Within r2SCAN ΔSCF on r2SCAN+rVV10 geometries, a C atom (bonded to H, 2 C and Co; one of 5 alike) of intact adsorbed CoCp(CO)2 on pristine α-Al2O3(0001) (adsorption density 0.73 nm⁻²) (remark: not checked against measurements) is found to have a core-level C 1s binding-energy shift (relative to C bonded to H, 2 C and Co in gaseous CoCp(CO)2) of -0.12 eV, an initial-state part of the C 1s shift (relative to C bonded to H, 2 C and Co in gaseous CoCp(CO)2) of 0.71 eV and a final-state (screening) part of the C 1s shift (relative to C bonded to H, 2 C and Co in gaseous CoCp(CO)2) of -0.83 eV.

Within PBEsol ΔSCF on r2SCAN+rVV10 geometries, a C atom (in C3H9Si; bonded to 3 H and Si; one of 3 alike) of reacted SiHMe3 (split into C3H9Si (on N) and H (on Si)) on amorphous Si3N4 with 4.3 NH2 and 4.3 NH per nm² (coverage 0.86 per nm²) (remark: not checked against measurements; one small patch, and a learned potential made the glass; the surface is metastable, as it has a lower form; other products may be lower) is found to have a core-level C 1s binding-energy shift (relative to C bonded to 3 H and Si in gaseous SiHMe3) of -1.33 eV.

A C atom (in C11H20O2; bonded to O and 2 C, and to C of the surface) of reacted 2,2,6,6-tetramethyl-3,5-heptanedione (enol) (turned into C12H23O2 (with CH3 from the slab, on Si)) on amorphous SiO2 with 4.1 Si-CH3 per nm² (coverage 0.34 per nm²) was studied in HSE06 ΔSCF on r2SCAN+rVV10 geometries (remark: not checked against measurements; one small patch, and a learned potential made the glass; other products may be lower), where its core-level C 1s binding-energy shift (relative to C bonded to O and 2 C in gaseous Hthd, 1.25, 1.43 and 1.53 Å from its heavy neighbours) equals -0.86 eV.

Within RPBE ΔSCF on r2SCAN+rVV10 geometries, a C atom (bonded to O and Co, and to 2 Ru and Al of the surface; one of 2 alike) of intact adsorbed CoCp(CO)2 on clean RuAl(110) slab (adsorption density 1.00 nm⁻²) (remark: not checked against measurements) is found to have a core-level C 1s binding-energy shift (relative to C bonded to O and Co in gaseous CoCp(CO)2, after adding the adsorbate-free surface's work function) of -2.60 eV.

Within RPBE ΔSCF on r2SCAN+rVV10 geometries, a C atom (in C5MoO5; bonded to O, and to O and Ir of the surface) of reacted Mo(CO)6 (split into C5MoO5 (on Ir and O) and CO (on Ir)) on Ir(111), with a quarter layer of O in fcc hollows (2×2) (coverage 0.98 per nm²) (remark: not checked against measurements; other products may be lower) is found to have a core-level C 1s binding-energy shift (relative to C bonded to O and Mo in gaseous hexacarbonylmolybdenum, after adding the adsorbate-free surface's work function) of -0.99 eV.

A C atom (bonded to 2 H, C and Ga; C-C 1.52 Å, C-Ga 2.04 Å) of intact adsorbed GaEt3 on bare Si(100), with buckled dimers (p(2×2)) (coverage 0.85 per nm²) was studied in PBEsol ΔSCF on r2SCAN+rVV10 geometries (remark: not checked against measurements; at best metastable, as a reacted form is lower), where its core-level C 1s binding-energy shift (relative to C bonded to 2 H, C and Ga in gaseous GaEt3) equals -1.41 eV.

Within r2SCAN ΔSCF on r2SCAN+rVV10 geometries, a C atom (in C6H16HfN2; bonded to 3 H and N; C-N 1.45 Å) of the adsorbed product of the step O-H* + O-Hf(NEtMe)3* → (O)2Hf(NEtMe)2* + HNEtMe (earlier: Hf(NEtMe)4 binds at O-H and loses NEtMe as HNEtMe) on hydroxyl-covered monoclinic HfO2(-111) with OH densities of 2.3 nm⁻² (terminal) and 2.3 nm⁻² (bridging) (adsorption density 0.76 nm⁻²) (remark: not checked against measurements; the product may have lower forms) is found to have a core-level C 1s binding-energy shift (relative to C bonded to 3 H and N in gaseous Hf(NEtMe)4) of -0.14 eV, an initial-state part of the C 1s shift (relative to C bonded to 3 H and N in gaseous Hf(NEtMe)4) of 0.47 eV and a final-state (screening) part of the C 1s shift (relative to C bonded to 3 H and N in gaseous Hf(NEtMe)4) of -0.61 eV.

Within PBEsol ΔSCF on r2SCAN+rVV10 geometries, a C atom (bonded to H and 2 C, and to Ru of the surface; one of 2 alike) of intact adsorbed thiophene on clean Ru(0001) (adsorption density 0.99 nm⁻²) (remark: not checked against measurements; at best metastable, as a reacted form is lower) is found to have a core-level C 1s binding-energy shift (relative to C bonded to H and 2 C in gaseous thiophene, after adding the adsorbate-free surface's work function) of -0.84 eV.

A C atom (bonded to 2 H and 2 C; one of 2 alike) of intact adsorbed BuOH on clean Cu(111) (adsorption density 1.14 nm⁻²) was studied in RPBE ΔSCF on r2SCAN+rVV10 geometries (remark: not checked against measurements; the hole is probably overscreened in this small cell), where its core-level C 1s binding-energy shift (relative to C bonded to 2 H and 2 C in gaseous BuOH, 1.52 and 1.52 Å from its heavy neighbours, after adding the adsorbate-free surface's work function) equals -0.88 eV.

A C atom (bonded to H and 2 O, and to W of the surface) of intact adsorbed HCOOH on bare W(110) (coverage 0.88 per nm²) was studied in r2SCAN ΔSCF on r2SCAN+rVV10 geometries (remark: not checked against measurements), where its core-level C 1s binding-energy shift (relative to C bonded to H and 2 O in gaseous HCOOH, after adding the adsorbate-free surface's work function) equals -4.46 eV, its initial-state part of the C 1s shift (relative to C bonded to H and 2 O in gaseous HCOOH, after adding the adsorbate-free surface's work function) equals -0.25 eV and its final-state (screening) part of the C 1s shift (relative to C bonded to H and 2 O in gaseous HCOOH, after adding the adsorbate-free surface's work function) equals -4.21 eV.

Within PBEsol ΔSCF on r2SCAN+rVV10 geometries, a C atom (in C12H11Mo; bonded to H and 2 C, and to 2 Mo of the surface) of reacted Mo(C6H6)2 (split into C12H11Mo (on Mo) and H (on Mo)) on clean Mo(110) (adsorption density 0.89 nm⁻²) (remark: not checked against measurements; other products may be lower) is found to have a core-level C 1s binding-energy shift (relative to C bonded to H, 2 C and Mo in gaseous Mo(C6H6)2, after adding the adsorbate-free surface's work function) of -0.76 eV.

Within PBEsol ΔSCF on HSE06 geometries, a C atom (bonded to 4 Si at 1.83 to 2.10 Å; 1.3 Å from the defect's centre; 0.7 Å into the 4H-SiC from the interface) at an O vacancy (charge 0; 0.6 Å into the amorphous SiO2 from the interface) in a stack of 4H-SiC(11-20)/SiO2 interface structure (remark: atoms' shifts narrowly missed their lab check; one small model of the interface) is found to have a core-level C 1s binding-energy shift (relative to the same atom without the defect) of -1.35 eV, an initial-state part of the C 1s shift (relative to the same atom without the defect) of -1.00 eV and a final-state (screening) part of the C 1s shift (relative to the same atom without the defect) of -0.35 eV.

A C atom (in C6H6N; bonded to N and 2 C, and to Co of the surface) of the adsorbed product of the step aniline → NHPh* + H* (aniline dissociates at a bond to H) on clean Co(0001) (adsorption density 1.19 nm⁻²) was studied in RPBE ΔSCF on r2SCAN+rVV10 geometries (remark: not checked against measurements; the product may have lower forms), where its core-level C 1s binding-energy shift (relative to C bonded to N and 2 C in gaseous aniline, after adding the adsorbate-free surface's work function) equals -1.13 eV.

Within PBEsol ΔSCF on r2SCAN+rVV10 geometries, a C atom (bonded to 2 Ni and 3 Al of the surface) of reacted CF (split into C (on Al and Ni) and F (on Al)) on bare NiAl(110) (coverage 1.08 per nm²) (remark: not checked against measurements; other products may be lower) is found to have a core-level C 1s binding-energy shift (relative to C bonded to 4 H in gaseous CH4, after adding the adsorbate-free surface's work function) of -3.21 eV.

Within r2SCAN ΔSCF on r2SCAN+rVV10 geometries, a C atom (in C2H3O2; bonded to 2 O and C) of reacted acetic acid (split into C2H3O2 (on Zr) and H (on O)) on clean monoclinic ZrO2(-111) surface (adsorption density 0.75 nm⁻²) (remark: not checked against measurements; other products may be lower; less sure, as electrons probably drifted into a level that the hole pulls down) is found to have a core-level C 1s binding-energy shift (relative to C bonded to 2 O and C in gaseous AcOH) of -1.35 eV and a final-state (screening) part of the C 1s shift (relative to C bonded to 2 O and C in gaseous AcOH) of -2.01 eV.

Within r2SCAN ΔSCF on r2SCAN+rVV10 geometries, a C atom (in CH3In; bonded to 3 H and In) of reacted InMe3 (split into CH3In (on N) and 2 × CH3 (on Al)) on clean AlN(10-10) slab (adsorption density 1.08 nm⁻²) (remark: not checked against measurements; other products may be lower) is found to have a core-level C 1s binding-energy shift (relative to C bonded to 3 H and In in gaseous InMe3) of 0.13 eV, an initial-state part of the C 1s shift (relative to C bonded to 3 H and In in gaseous InMe3) of 1.40 eV and a final-state (screening) part of the C 1s shift (relative to C bonded to 3 H and In in gaseous InMe3) of -1.27 eV.

Carbon at the oxygen position complexed with magnesium at the hafnium position in HfZrO4 (Pc, No. 7) (polar orthorhombic phase, Hf and Zr in alternate (001) planes, charge +2, on the O site with 2 Hf at 2.04 to 2.13 Å and 1 Zr at 2.17 Å, atom: C with 2 O at 1.30 to 1.33 Å, 1 Hf at 2.34 Å and 1 Mg at 2.34 Å, part of the defect) was studied in HSE06 ΔSCF on r2SCAN geometries (remark: such values missed their lab check), where its core-level C 1s binding-energy shift (relative to C on O's site at charge -2) equals 8.85 eV.